pristine NiSi(010) in the Pnma setting with b as the smallest lattice parameter, surface Ni atom (bonded to H and 4 Si, and to Ge of the adsorbate; 0.1 Å above the adsorbate-free surface's top heavy atom) beside reacted GeH4 (split into GeH3 (on Ni and Si) and H (on Si)), adsorption density 0.89 nm⁻² | r2SCAN+rVV10 (remark: the thin slab distorts; the surface is metastable, as it has a lower form; other products may be lower) | interatomic distance between bonded Ni and H atoms 1.67 angstrom | shortest Ni–Si bond length 2.24 angstrom | d_max(Ni–Si) 2.41 angstrom | Ni–Ge bond length to the adsorbate 2.60 angstrom